{"compound": "Al-substituted Ti site in an a-HfO2 layer stack contacted by TiN(001) electrodes", "system": "in the electrode's outer plane at interface 1, at a site bonded to 5 N + 1 O, 8.6×10¹³ per cm²", "method": "hybrid DFT (HSE06)", "remark": "one site in one model; a hybrid's energy for a metal is a doubtful reference; not checked against measurements", "formation energy with EF pinned to the electrode's Fermi level, against fcc Al and hcp Ti [eV]": 1.53}